Computed values

r²SCAN molecular dynamics run on monoclinic HfO2(-111), starting from the bare surface, with 2 Br put in place of O at 0.8 per nm², recoil ejection of HfBr2 from the surface, outward-normal kick to the whole HfBr2 group incl. shared ligands, 5 Hf-O and 3 Br-Hf bonds to the surface, Hf 1.98 Å below the highest atom, 1.31 nm² cell, 0 K, one trajectory, 18.18 eV recoil, departing fragment = kicked atoms plus ligands that stayed on them, minus any that broke away finished: force pulling the departing fragment back (at 16.56 fs) = 6.27 eV/Å, force pulling the departing fragment back (at 34.43 fs) = 6.53 eV/Å, force pulling the departing fragment back (at 55.43 fs) = 4.76 eV/Å, force pulling the departing fragment back (at 76.43 fs) = 4.17 eV/Å, force pulling the departing fragment back (at 103.42 fs) = 4.50 eV/Å, force pulling the departing fragment back (at 133.42 fs) = 2.62 eV/Å
r²SCAN molecular dynamics run on fluorinated α-Al2O3(1-102), with 8.2 terminal F and 8.2 bridging F per nm², recoil ejection of AlF from the surface, kick along the outward normal to the group AlF as a whole with ligands that it shared with its neighbours, which has 5 Al-O and 2 F-Al bonds to the surface and whose Al lies 3.19 Å below the highest atom, 1.22 nm² cell at 0 K, one trajectory after a recoil of 21.16 eV, the departing fragment being the kicked atoms with any ligands that hung on them, less any that have broken away finished: force pulling the departing fragment back (at 5.82 fs) = 9.25 eV/Å, force pulling the departing fragment back (at 12.35 fs) = 9.88 eV/Å, force pulling the departing fragment back (at 20 fs) = 5.90 eV/Å, force pulling the departing fragment back (at 28.07 fs) = 2.31 eV/Å, force pulling the departing fragment back (at 37.5 fs) = 1.79 eV/Å, force pulling the departing fragment back (at 47.71 fs) = 1.32 eV/Å